Computed values

With LDA on r2SCAN+rVV10 geometries, we obtain for a free-standing (101) film of 6 cation layers cut from tetragonal (P42/nmc) Hf0.5Zr0.5O2 (indexed on a 3.6 × 3.6 × 5.2 Å cell, Hf and Zr in alternate planes, bare, doped with 1 N for O and 1 F for O per 45 Å² cell, dopants in the second cation layer) (remark: not checked against measurements; the doped film is only metastable) a solution energy (taking up HF and NH3 and giving off H2O) of 1.687 eV per N and a change on doping in the vacuum-level step (face near the dopants minus far face) of -0.76 eV.
With r2SCAN+rVV10, we obtain for an unsupported ultrathin film of rutile-phase TiO2 (P42/mnm) consisting of 6 cation planes parallel to (110) (2×1 surface cell, unpassivated surfaces, 2 N_O and 1 V_O per 38 Å² supercell, dopants in the next-to-outermost cation layer) (remark: not checked against measurements) a solution energy (taking up NH3 and giving off H2O) of 2.981 eV per N and a change on doping in the vacuum-level step (face near the dopants minus far face) of -1.02 eV.
Calculations on a free-standing (001) slab of polar orthorhombic (Pca21) ZrO2 with 6 cation layers (polar axis c, 1×2 cell, with 2 × (OH⁻ added on the positive face and H⁺ added on the negative face), doped with 1 N for O and 1 F for O per 53 Å² cell, dopants in the middle layers) with one-shot HSE06 on r2SCAN+rVV10 orbitals and geometries (remark: not checked against measurements) yield a solution energy (taking up HF and NH3 and giving off H2O) of 1.530 eV per N.